First-principles data

Compound & Symmetry & Case & Theory & Distance between V and its closest neighboring atom at the core [Å] & Loewdin partial charge of the vanadium atom at the dislocation core [e] & Distance of the lowest-energy site from the dislocation core centre [Å] & Excess Voronoi volume of its most stable site in the clean dislocation core [%] \\
\hline
Ru & No. 194 & vanadium solute on a ruthenium site at an edge ⟨a⟩ dislocation on the basal plane, Burgers vector 1/3⟨11-20⟩, line along ⟨1-100⟩, glide plane (0001), one defect per 9.3 Å of line & PBEsol & 2.43 & 0.33 & 1.1 & -0.6 \\